Computed values

DFT-LDA predicts that Sn₄Ge₂PbSi (Pm, #6) (remark: doubtful: it includes the strain energy of another functional's geometry) has an excess enthalpy over a mechanical mixture of P3m1 Sn₂GeSi and P3m1 Sn₂GePb of -5.072 meV per atom.